YBi2Cu2O4Se2 [I4/mmm, no. 139]; r2SCAN+rVV10; DOS(E_F) (with SOC) 0.20 per eV per atom
Ba2SrB6O12 [R-3c, no. 167], mobile electrons; r2SCAN+SOC; absolute Seebeck coefficient S(T = 300 K) at doping level N = 1e+18 cm⁻³ -423 uV/K; absolute Seebeck coefficient S(T = 300 K) at doping level N = 1e+19 cm⁻³ -231 uV/K; absolute Seebeck coefficient S(T = 300 K) at doping level N = 1e+20 cm⁻³ -79 uV/K
TmPt2Sn intermetallic [P6_3/mmc, no. 194]; r2SCAN; energy below which phonons contribute half of the electrical resistivity at 77 K 11 meV
CuV3O8 (copper vanadium oxide) [P-1, no. 2], temp. 300 K; r2SCAN; cubic force at classical thermal amplitudes (% of harmonic) 15; percent of heat-carrying phonon scattering due to four-phonon processes 7; tunnelling contribution as a percentage of thermal conductivity 6
hexagonal cadmium telluride; r2SCAN+rVV10; mean linear CTE at room temperature 4.5 ×10⁻⁶ K⁻¹; mean α_L (300–1000 K) 4.8 ×10⁻⁶ K⁻¹; fully quasi-harmonic thermal expansion coefficient at room temperature 4.8 ×10⁻⁶ K⁻¹; mode-averaged Grüneisen parameter ⟨γ⟩ at room temperature 0.49; isochoric temperature derivative of pressure at room temperature 0.57 MPa/K; relative volume increase due to zero-point motion 0.26 % of volume; vs experiment: CdTe (F-43m): Grüneisen parameter = -0.85 (limit T to 0 K, from thermal data); CdTe (zincblende, F-43m): linear thermal expansion coefficient = 4.9 10⁻⁶/K (average)
potassium difluoroiodate (KIO2F2) [Pca2_1, no. 29]; r2SCAN (remark: signs depend on the cell's orientation); ionic contribution to the electro-optic coefficient r33 3.58 pm/V; ionic contribution to the electro-optic coefficient r42 1.15 pm/V; ionic contribution to the electro-optic coefficient r13 0.82 pm/V; ionic contribution to the electro-optic coefficient r23 -0.01 pm/V; ionic contribution to the electro-optic coefficient r51 0.31 pm/V
Se2F [P1, no. 1]; r2SCAN+rVV10; upper limit of the phonon spectrum 490 1/cm; highest longitudinal-optic mode frequency at the Brillouin zone centre 489 1/cm; DOS-weighted average phonon frequency ω_av 179 1/cm; Debye characteristic temperature from the first moment of the phonon spectrum 343 K; largest phonon band gap 104 1/cm; vibrational zero-point energy 33.2 meV per atom
YTeO3(NO3) [Cmce, no. 64]; r2SCAN+rVV10; per-axis rms displacement of Y atoms from equilibrium at 298 K 0.089 Å; per-axis rms displacement of N atoms from equilibrium at 298 K 0.122 Å; per-axis rms displacement of Te atoms from equilibrium at 298 K 0.083 Å; per-axis rms displacement of O atoms from equilibrium at 298 K 0.137 Å
Cu2ZnO4 (copper zinc oxide) [I4_1/a, no. 88], temp. 600 K; r2SCAN; a-axis lattice thermal conductivity of a single 100 nm grain 3.1 W/(m K); κ_L ∥ b (within one 100 nm grain) 3.1 W/(m K); phonon thermal conductivity in the c direction inside one 100 nm grain 4.1 W/(m K)
LaMg3Sb3 (lanthanum magnesium antimonide) [R-3, no. 148]; r2SCAN+rVV10; upper limit of the phonon spectrum 276 1/cm; DOS-weighted average phonon frequency ω_av 150 1/cm; Debye characteristic temperature from the first moment of the phonon spectrum 288 K; largest phonon band gap 37 1/cm; vibrational zero-point energy 27.9 meV per atom; c_v at 298 K 0.287 J g⁻¹ K⁻¹
κ-gallium(III) oxide [Pna2_1, no. 33], temp. 300 K; r2SCAN; phonon frequency at which cumulative κ_lat reaches 50% of the total 55 1/cm; phonon frequency at which cumulative κ_lat reaches 90% of the total 218 1/cm
La2ZrS5 (lanthanum zirconium sulfide) [Pnma, no. 62]; HSE06+SOC; electrical conductivity per relaxation time σ/τ of the undoped material at 900 K 3.7e-05 ×10¹⁸ per Ω m s